Simulation summary

one-shot HSE06 on r2SCAN+rVV10 orbitals and geometries predicts that an unsupported 5-cation-layer (111) slab cleaved from ferroelectric o-ZrO₂ (Pca21) (polar c axis, 2 O replaced with F (2 F per O) on each face of a 46 Å² surface cell) (remark: not checked against measurements; it may have no barrier to the lower form; only metastable; the k-mesh can miss a band edge) has an electron affinity from the bulk CBM at the positive polar surface of 3.39 eV and an E_ea relative to the bulk conduction-band edge (negatively polarised face) of 4.69 eV.